Computed values

At the DD-RSH-CAM level, P at the O position in rock-salt MgO shows a distance from the P atom to its nearest neighbour, O (charge +5) of 1.56 Å, a displacement of the P atom from the lattice site (charge +5) of 1.66 Å, a distance from the P atom to its nearest neighbour, O (charge +3) of 1.66 Å, a displacement of the P atom from the lattice site (charge +3) of 1.57 Å, a distance from the P atom to its nearest neighbour, Mg (charge 0) of 2.31 Å and a displacement of the P atom from the lattice site (charge 0) of 0.00 Å.
According to DD-RSH-CAM, P at the Nb position in ferroelectric LiNbO$_3$ (remark: this charge state isn't settled) has a distance from the P atom to its nearest neighbour, O (charge -2) of 1.61 Å and a displacement of the P atom from the lattice site (charge -2) of 0.46 Å.
According to DD-RSH-CAM, interstitial P in monoclinic HfO2 (P21/c) has a distance from the P atom to its nearest neighbour, O (charge +5) of 1.60 Å, a distance from the P atom to its nearest neighbour, O (charge +3) of 1.56 Å, a distance from the P atom to its nearest neighbour, O (charge +1) of 1.67 Å, a distance from the P atom to its nearest neighbour, O (charge -1) of 1.73 Å and a distance from the P atom to its nearest neighbour, Hf (charge -3) of 2.44 Å.
At the HSE06 level, P at the Zr position in ZrSiO$_4$ (I4$_1$/amd) shows a distance from the P atom to its nearest neighbour, O (charge +1) of 1.62 Å, a displacement of the P atom from the lattice site (charge +1) of 0.86 Å, a distance from the P atom to its nearest neighbour, O (charge -1) of 1.71 Å, a displacement of the P atom from the lattice site (charge -1) of 0.60 Å, a distance from the P atom to its nearest neighbour, O (charge -2) of 1.78 Å and a displacement of the P atom from the lattice site (charge -2) of 0.42 Å.
According to r²SCAN, P at the O position in cubic perovskite SrTiO$_3$ has a distance from the P atom to its nearest neighbour, O (charge +5) of 1.56 Å, a displacement of the P atom from the lattice site (charge +5) of 0.89 Å, a distance from the P atom to its nearest neighbour, O (charge +3) of 1.64 Å, a displacement of the P atom from the lattice site (charge +3) of 0.75 Å, a distance from the P atom to its nearest neighbour, Ti (charge -1) of 2.20 Å and a displacement of the P atom from the lattice site (charge -1) of 0.23 Å.
According to r²SCAN, P at the Hf position in ordered Hf$_{0.5}$Zr$_{0.5}$O$_2$ (P-1) (atomically ordered alloy) has a distance from the P atom to its nearest neighbour, O (charge +1) of 1.53 Å, a displacement of the P atom from the lattice site (charge +1) of 0.67 Å, a distance from the P atom to its nearest neighbour, O (charge -1) of 1.64 Å and a displacement of the P atom from the lattice site (charge -1) of 0.59 Å.
At the DD-RSH-CAM level, P at the O position in ceria (CeO$_2$) (Fm-3m) (remark: this charge state isn't settled) shows a distance from the P atom to its nearest neighbour, O (charge +7) of 1.52 Å, a displacement of the P atom from the lattice site (charge +7) of 1.62 Å, a distance from the P atom to its nearest neighbour, O (charge +5) of 1.58 Å, a displacement of the P atom from the lattice site (charge +5) of 0.43 Å, a distance from the P atom to its nearest neighbour, Ce (charge -1) of 2.56 Å and a displacement of the P atom from the lattice site (charge -1) of 0.00 Å.
According to HSE06, interstitial P in anatase TiO$_2$ (I4$_1$/amd) (remark: this charge state isn't settled) has a distance from the P atom to its nearest neighbour, O (charge +5) of 1.57 Å.
According to HSE06, interstitial P in t-ZrO$_2$ (remark: this charge state isn't settled) has a distance from the P atom to its nearest neighbour, O (charge +5) of 1.54 Å, a distance from the P atom to its nearest neighbour, O (charge +3) of 1.56 Å, a distance from the P atom to its nearest neighbour, O (charge -1) of 1.73 Å and a distance from the P atom to its nearest neighbour, Zr (charge -3) of 2.44 Å.
According to r²SCAN, P at the O position in hexagonal La$_2$O$_3$ (P-3m1) (occupying 2d with 4 La and 3 O neighbours at an average 2.60 Å) has a distance from the P atom to its nearest neighbour, O (charge +5) of 1.59 Å, a displacement of the P atom from the lattice site (charge +5) of 0.78 Å, a distance from the P atom to its nearest neighbour, La (charge -1) of 2.65 Å and a displacement of the P atom from the lattice site (charge -1) of 0.40 Å.
At the HSE06 level, P at the Al position in α-Al$_2$O$_3$ shows a distance from the P atom to its nearest neighbour, O (charge -2) of 1.92 Å, a displacement of the P atom from the lattice site (charge -2) of 0.84 Å, a distance from the P atom to its nearest neighbour, O (charge -4) of 1.72 Å and a displacement of the P atom from the lattice site (charge -4) of 1.26 Å.
According to DD-RSH-CAM, P at the Ti position in tetragonal BaTiO$_3$ (remark: the perfect host is probably unstable at 0 K) has a distance from the P atom to its nearest neighbour, O (charge +1) of 1.52 Å, a displacement of the P atom from the lattice site (charge +1) of 0.55 Å, a distance from the P atom to its nearest neighbour, O (charge 0) of 1.52 Å and a displacement of the P atom from the lattice site (charge 0) of 0.66 Å.